r2SCAN+SOC run on Ru2Cu7Al3 (No. 156), V_{Cu}^{×} (next to 3 Al and 8 Cu), 36-atom cell, from the pure elements finished: E_f = 0.45 eV
DFT (r2SCAN) run on In3GaPAs3 (No. 1), V_{As}^{×} (next to 4 In), 32-atom cell, from the pure elements finished: E_f = 2.67 eV
DFT-PBEsol run on CrZr2TaC4 (No. 65), V_{Cr}^{×}, 32-atom cell, from the pure elements finished: E_f = 4.28 eV
SevenNet-0 (machine-learned potential) run on K2SrZn2S4 (C2/m), neutral K vacancy, 27-atom cell, from the pure elements finished: E_f = 2.38 eV
MACE-MPA-0 (machine-learned potential) run on Ti5FeN6 (No. 12), Fe_{Ti}^{×} (site 3 of 3), 36-atom cell, from the pure elements (remark: not the ground state) finished: E_f = 3.62 eV
SevenNet-0 (machine-learned potential) run on YPd4Zn8 (C2/m), neutral Zn-on-Pd antisite, 26-atom cell, from the pure elements finished: E_f = 0.91 eV
MACE-MPA-0 (machine-learned potential) run on Y8AuGe5 (No. 82), V_{Y}^{×} (next to 1 Au and 2 Ge), 28-atom cell, from the pure elements finished: E_f = 2.21 eV
MS0 run on Ti2RuB2 (No. 127), V_{Ti}^{×}, 30-atom cell, from the pure elements (remark: doubtful: it includes the strain energy of another functional's geometry) finished: E_f = 5.38 eV
DFT-PBEsol run on Li4Ca3Si2N6 (C2/m), neutral N vacancy (4-fold site), 30-atom cell, from the pure elements finished: E_f = 4.43 eV
r2SCAN+D3(BJ)-ATM run on YGaAl6N8 (P-42m), neutral Cu interstitial, 32-atom cell, from the pure elements (remark: doubtful: it includes the strain energy of another functional's geometry) finished: E_f = 5.91 eV
DFT-PBEsol run on V2MoFe (P4/mmm), neutral Mo vacancy, 32-atom cell, from the pure elements finished: E_f = 2.50 eV
r2SCAN+rVV10 run on Pb2CdSnTe4 (R3m), neutral Cd-on-Te antisite (next to 3 Cd and 3 Pb), 32-atom cell, from the pure elements finished: E_f = 2.17 eV